Calculated properties

LuCuO2 (R-3m) / DD-RSH-CAM with spin-orbit coupling / offset of the lowest direct gap above the band gap calculated with DD-RSH-CAM 0.35 eV
Al1 La3 O6 (Cmc2$_1$) / r2SCAN+rVV10 / incompressibility 130 GPa
tetragonal Y$_2$Ge$_2$O$_7$ / r2SCAN0 / E$_f$ -2.90 eV atom⁻¹
La4MgTi3O12 (P-1) / DFT-r2SCAN / lowest plasma energy ħω_p over all polarisations 0.64 eV / intermediate-to-maximum principal plasma frequency ratio 0.74 / solar absorptance of a flat surface 84 % / visible light transmittance of a film 10 nm thick 87 % / −Re(ε)/Im(ε) at a wavelength of 633 nm 0.00 / reflectance at 633 nm 15 %
wurtzite MgO (P63mc) / DFT-HSE06 / lattice thermal conductivity along the most conductive direction at 300 K from the Boltzmann transport equation with HSE06 123.38 W/mK / increase in lattice thermal conductivity on isotopic purification at 300 K (HSE06) 11.0 %
Cu2 Se3 Sn1 Te1 Zn1 (Cm) / DFT-r2SCAN / V/N 24.4 Å^3/atom
RbInTe2 (I4/mcm) / G₀W₀@r2SCAN, with spin-orbit coupling where it matters, averaged at 300 K, over all directions / G₀W₀ mean hole effective mass m$_h$* 0.852 m_0
KC3O5N4H (P-1) / r2SCAN+rVV10 / elastic shear modulus 11 GPa / Young's modulus 28 GPa
(102) Au2 Ba1 Sr2 surface (P2$_1$/m) / DFT-r2SCAN / E$_{vac}$ − E$_F$ 2.60 eV
Ca3Mg2In (P-3m1) / DFT-r2SCAN / intermediate-to-maximum principal plasma frequency ratio 0.97 / solar absorptance of a flat surface 35 % / visible light transmittance of a film 200 nm thick 0.00 % / −Re(ε)/Im(ε) at a wavelength of 555 nm 0.64 / reflectance at 555 nm 62 % / reflectance difference between polarizations at 555 nm 3 points
(1$\bar{1}$0) Ni7 Pt1 Si8 surface (P$\bar{1}$), no spin / DFT-r2SCAN / E$_{surf}$ 1.83 J/m²
Os1 Tm3 (Pnma) / DFT-r2SCAN / ρ$_{ph}$(300 K) along the best-conducting direction (r2SCAN) 100.10 μΩ-cm
Ge1 S2 (P4$_2$/nmc) / r2SCAN+D4 / calculated difference between the minimum direct gap and the fundamental band gap of the freestanding monolayer 0.21 eV / isolated-layer ionization energy IE (work function if metallic) 5.92 eV / ΔE$_{vac}$ across an isolated layer 0.00 eV / calculated ΔE$_g$ (free-standing 1L − bulk) 0.37 eV / isolated-layer net areal moment density m/A 0 μB per nm²
Ge3 Sc5 (P6$_3$/mcm) / DFT-PBEsol / line resistivity at 8 nm linewidth and 300 K (square cross-section) 112.7 μΩ-cm
Co2 In1 Nd2 (Cmmm) / DFT-r2SCAN (remark: 4f moments left out) / net magnetization 0.00 Bohr magnetons per atom
Al4 Ni3 Rh1 (P4/mmm) / DFT-r2SCAN / spin polarization of the current (negative for minority spin) 0.00 % / minimum plasma energy ħω_p over all directions 4.75 eV / max. eigenvalue of the ω$_p$ tensor 5.85 eV / resistivity × mean free path (ρλ) 11.1 10⁻¹⁶ Ω m² / ρλ along the best axis 9.8 10⁻¹⁶ Ω m² / worst-axis ρλ product 15.1 10⁻¹⁶ Ω m²
MnCo5Ga6 (P4/mmm) / DFT-r2SCAN / density ρ 8.85 g cm⁻³ / E$_{compound}$ − E$_{competing}$ phases 29 meV/atom / cohesive energy (E$_{coh}$) 3.84 eV atom⁻¹ / DOS(E$_F$) 0.34 per eV per atom
(111) Ge1 Pt1 Zn1 surface (F$\bar{4}$3m) / DFT-r2SCAN / E$_{surf}$ 0.90 J/m²
Li2Nb4O11 (C2/c) / r2SCANh / V/N 12.0 Å^3/atom
Ba2 S3 (I4$_1$md) / DFT-r2SCAN / density ρ 4.22 g cm⁻³ / E$_{compound}$ − E$_{competing}$ phases 49 meV/atom / cohesive energy (E$_{coh}$) 4.51 eV atom⁻¹ [experiment: density = 4.13 g/cm³ (single crystal, X-ray density, X-ray diffraction)]
ordered MgGeAs$_{1.5}$P$_{0.5}$ (C2) / r2SCAN, of the electrons alone, at long wavelengths / birefringence Δn 0.135 / refraction index 3.095
Cu1 Lu3 O6 (P$\bar{1}$) / r2SCAN+U / elastic shear modulus 76 GPa / Young's modulus 197 GPa
Pt3 Rh13 (Amm2), wavelength: 532, thickness: 10 / PBEsol, from the optical spectrum / Drude plasma frequency 7.59 eV
Sr2CuMnO3S (P4/nmm) / DFT-r2SCAN (remark: the magnetic order is undecided) / net magnetization 0.50 Bohr magnetons per atom